{"compound": "CdSe", "system": "(110) film, about 8 Å thick, with S for the outermost Se", "method": "DFT (r2SCAN)", "electron affinity [eV]": 4.69}
{"compound": "galena (lead sulfide)", "space_group": "Fm-3m", "system": "(1 1 0) facet, film 8.5 angstroms in thickness", "method": "revPBE", "calculated direct band gap [eV]": 1.554, "measured": "bulk PbS (rocksalt, Fm-3m): smallest direct gap 0.41 eV (300 K, direct)"}
{"compound": "Cd2SeS", "space_group": "P4/mmm", "method": "revPBE", "remark": "doubtful: it includes the strain energy of another functional's geometry", "formation energy referenced to the Fm-3m phases of CdS and CdSe [meV atom⁻¹]": 14.88}
{"compound": "Si3H", "system": "neutral Si vacancy defect (site 3 of 3) in a sheet, calculated in a cell of 32 atoms", "method": "DFT (PBEsol)", "calculated electronic gap between occupied and empty levels [eV]": 0.000}
{"compound": "MoWC", "space_group": "R3m", "method": "PET-OMat-S (machine-learned potential)", "remark": "without LO-TO splitting", "top zone-centre optical mode [cm^-1]": 612}
{"compound": "Sn4SSe7", "space_group": "Pm", "system": "P substitutional on Se (site 4 of 7), site fraction 1/14", "method": "r²SCAN+D3(BJ)", "substitutional energy [eV]": 2.09}
{"compound": "GaInTe2", "space_group": "P4/mmm", "method": "DFT (r2SCAN)", "DOS near EF (about ±0.4 eV) [states/eV per atom]": 0.380}
{"compound": "TiZrS4", "space_group": "P-3m1", "system": "neutral Ti vacancy defect, calculated in a cell of 24 atoms", "method": "PBE+D3(BJ)", "remark": "doubtful: the moment doesn't fit the electron count, so bands are partly filled on this k-mesh", "total magnetic moment per cell [Bohr magnetons]": 1.627, "maximum site-projected spin moment [Bohr magnetons]": 0.182}
{"compound": "monoclinic hafnium oxide", "system": "neutral Hf vacancy defect, calculated in a cell of 24 atoms", "method": "DFT (PBE)", "average outward displacement of the defect's nearest neighbors [Å]": 0.187, "largest displacement of a host atom [Å]": 0.329}
{"compound": "ZrHfBr2Cl6", "space_group": "P1", "method": "PET-OMAD-S+D3(BJ) (machine-learned potential)", "formation energy from the elements [eV per atom]": -1.85}
{"compound": "2H-tin disulfide", "system": "two-dimensional (2D) nanosheet, layer count 2", "method": "PBE+D3(BJ)", "cleavage energy Ecl [J/m2]": 0.33}
{"compound": "(11-20) MgCd2S3 surface", "space_group": "P3m1", "system": "film 6.1 angstroms in thickness", "method": "TPSS", "electron affinity [eV]": 3.57}